First-principles data

We ran transition-state theory on r2SCAN+rVV10 on the reaction Ta(NMe2)5 → Ta(NMe2)4* + NMe2* (Ta(NMe2)5 = pentakis(dimethylamido)tantalum) at a full inhibitor layer of bis(dimethylamino)dimethylsilane (bound by SiMe2(NMe2)2 → SiC4H12N* + C2H6N*; 1.3 per nm²), less one molecule per cell, on clean tungsten (110) surface (supercell area 1.48 nm², p_gas = 10 Pa) (remark: not checked against measurements; with estimated vibrations) and found that its log10 of the net rate per site in s⁻¹ at 150 °C, ignoring competing reactions is -0.8, its log10 of the net rate per site in s⁻¹ at 250 °C, ignoring competing reactions is -1.9 and its log10 of the net rate per site in s⁻¹ at 350 °C, ignoring competing reactions is -2.6. When interstitial carbon (C_i) in Rh2Si (Pnma, no. 62) is calculated with PBEsol + defect scattering theory (remark: not checked against measurements), the Δρ0,avg/c in the dilute limit is 57.2 μΩ cm per at.%. When the gas-phase reaction Hf(CH3)2Cp2 + SiF(OH)(OSiH3)2 → Hf(OSiF(OSiH3)2)(CH3)2Cp + CpH (second reactant: a molecular model of a silanol beside a fluoride; surface modeled: silica) is calculated with ωB97M-V//ωB97X-D3(BJ) (remark: not checked against measurements; part of the path wasn't followed, so the barrier may be higher), the Δ‡H at 298 K (singlet PES, referenced to separated reactants) is 55.7 kJ/mol. When wz-Al0.75Sc0.25N:Mg,Hf with 2.08% Mg and 2.08% Hf as percentages of all cation sites (fully relaxed, single Al34Sc12HfMgN48 SQS) is calculated with HSE06 hybrid DFT, the ε11^S (static, ⊥ c) is 9.02 and the clamped static relative permittivity along the c axis is 12.12.